Calculated properties

CaMg2S3 (space group C2/c, monoclinic); HSE06; crystal density: 2.635 g/cm3; average nearest-neighbor distance: 2.607 Å; a-axis lattice constant: 6.566 Å; b-axis length: 11.45 Å; lattice constant c: 6.555 Å; β (conventional cell): 109.0 deg
CuGaSe2 (space group P42/m); HSE06; crystal density: 4.046 g/cm3; average nearest-neighbor distance: 2.322 Å; a-axis lattice constant: 6.144 Å; lattice constant c: 6.332 Å; ⟨d_NN⟩ (Cu site, 2-fold coordination): 2.283 Å; vs measured: CuGaSe2 (chalcopyrite, I-42d): density = 5.56 g/cm³
DyMnSb2 (space group P4/nmm); PBEsol; crystal density: 8.515 g/cm3; average nearest-neighbor distance: 2.874 Å; a-axis lattice constant: 4.256 Å; lattice constant c: 9.927 Å; ⟨d_NN⟩ (Dy site, 12-fold coordination): 3.233 Å
cobalt(III) oxide (Co2O3) (space group Cmcm, orthorhombic); r2SCAN (remark: not the ground state); crystal density: 6.481 g/cm3; average nearest-neighbor distance: 1.895 Å; a-axis lattice constant: 2.823 Å; b-axis length: 9.117 Å; lattice constant c: 6.604 Å; average distance from the Co site to its first coordination shell: 2.043 Å; vs measured: Co2O3 (phase not stated): density = 5.18 g/cm³ (given as specific gravity)
CaGa2SiO6 (space group Cc, monoclinic); HSE06; crystal density: 4.474 g/cm3; average nearest-neighbor distance: 1.801 Å; a-axis lattice constant: 9.920 Å; b-axis length: 8.796 Å; lattice constant c: 5.379 Å; β (conventional cell): 106.2 deg
Ba4AsCl5 (space group Immm, orthorhombic); PBEsol; crystal density: 3.799 g/cm3; average nearest-neighbor distance: 3.091 Å; a-axis lattice constant: 4.750 Å; b-axis length: 8.515 Å; lattice constant c: 17.33 Å; average distance from the Cl site to its first coordination shell: 3.246 Å
Ni2HfSi (space group Pmma); r2SCAN; crystal density: 10.07 g/cm3; average nearest-neighbor distance: 2.426 Å; a-axis lattice constant: 4.666 Å; b-axis length: 3.772 Å; lattice constant c: 6.074 Å; ⟨d_NN⟩ (Hf site, 6-fold coordination): 2.717 Å
1T-hafnium ditelluride; r2SCAN+D3(BJ); crystal density: 7.821 g/cm3; average nearest-neighbor distance: 2.878 Å; a-axis lattice constant: 3.967 Å; lattice constant c: 6.757 Å; ⟨d_NN⟩ (Te site, 3-fold coordination): 2.878 Å; vs measured: a = 3.951, c = 6.659 Å (CdI2 type)